DFT results

unmodified GaN (101̄0) surface, ordered monolayer of the phosphonic acid C12H11O3P (R-PO(OH)2 → RPO3H* + H*, R = biphenyl-4-yl, H* on a surface anion), 2.43 molecules/nm², 2 per cell by BEEF-vdW on rev-vdW-DF2 geometries (remark: this kind of calculation missed its lab check; such changes were mostly too negative; protons moved, so the layer isn't quite the equation's product) => work function change upon coating (vacuum level shift, no band bending) 1.25 eV
slab model of the orthorhombic Pca21 ZrO₂ (001) surface (free-standing, 6 cation layers), polar direction [001], 1×2 periodicity, 2 each of OH⁻/H⁺ adsorbed on the positive/negative surface, 2 Zr-site Lu and 1 V_O, all per 53 Å² cell, dopants in the film's center by r2SCAN+rVV10 (remark: not checked against measurements; the doped film is only metastable; includes a rearrangement of a face) => lutetium dissolution energy (bixbyite Lu₂O₃ in, monoclinic ZrO₂ out) -0.016 eV per Lu
amorphous In-Ga-Zn oxide (In:Ga:Zn = 2:3:1), Ga atom (neighbours O at 1.82, 1.83, 1.83 and 1.89 Å; nearest metal Ga at 3.31 Å; 2.41 Å from the defect) at interstitial H (charge +1; as a hydroxyl; nearest metals Ga at 2.4 Å, Ga at 2.5 Å, Ga at 3.2 Å, Ga at 3.2 Å and In at 3.5 Å) by HSE06 on r2SCAN geometries (remark: such values missed their lab check; a learned potential made the glass; includes a lasting rearrangement of the glass) => ⁷¹Ga quadrupolar coupling constant C_Q 11.9 MHz, asymmetry ηQ of the quadrupole coupling tensor 0.62
diamond (C), vacancy next to an Al substitutional, μ_tot(q = +1) = 0 μB, μ_tot(q = 0) = 1 μB by r²SCAN (remark: such values missed their lab check) => lattice relaxation energy in charge state +1, starting from the relaxed structure of charge state 0 0.04 eV, Huang–Rhys factor S for relaxation in charge state +1 from the geometry of charge state 0 0.43, energy of the effective phonon mode at charge +1, 1D configuration coordinate for the +1/0 transition 100 meV, lattice relaxation energy in charge state 0, starting from the relaxed structure of charge state +1 0.04 eV, Huang–Rhys factor S for relaxation in charge state 0 from the geometry of charge state +1 0.42, energy of the effective phonon mode at charge 0, 1D configuration coordinate for the +1/0 transition 101 meV
ZrO₂ (polar orthorhombic, No. 29) doped with Sr and Nb on 6.25% and 12.5% of the cation sites respectively, cell and ions relaxed to zero stress, single Zr₂₆Nb₄Sr₂O₆₄ SQS cell by r²SCAN (remark: not checked against measurements) => mean optical dielectric constant 5.11
interfacial Rh in the Cu(111)/Si₃N₄(0001) coincidence interface (beta polymorph of Si₃N₄), area per solute 0.50 nm², supercell with 9:1 surface cells, rotation angle 0°, in-plane strains in Si₃N₄ of -0.3% and -0.3% by RPBE (remark: not checked against measurements; an idealized interface, with no sites tried inside the Si3N4) => segregation energy at the most stable site, relative to a substitutional site in bulk Cu (negative = favorable segregation) -0.30 eV
2×1-reconstructed Si(001) with all other surface sites terminated by H, reaction Ge2H5* + H* → GeH2* + GeH4(g) (elimination from an adsorbed fragment; the group's GeH3 leaves with the other site's H, and its Ge atom bonds to that site) at the two atoms of one dimer (Ge-Ge2H5 and Ge-H), 2.36 nm² supercell by HSE06-D3(BJ)//r2SCAN+rVV10 (remark: not checked against measurements; other bonds change too) => reverse energy barrier, maximum climb from a local minimum to a saddle point 1.05 eV
hydroxylated monoclinic HfO₂(001) (bridging OH density 7.6 nm⁻²), band of the antisymmetric Hf-O stretch of OH bonded to two Hf (mixed with the bend of OH bonded to two Hf; symmetric Hf-O stretch of OH bonded to two Hf; 3 modes per cell) at the reacting site before the step O-H* + MoO2Cl2 → O-MoO2Cl* + HCl, cell area 1.1 nm² by r2SCAN+rVV10 (remark: such values missed their lab check in r2SCAN+rVV10; less sure, as it couples to atoms that were held) => intensity-weighted centroid of the harmonic frequencies 515 cm⁻¹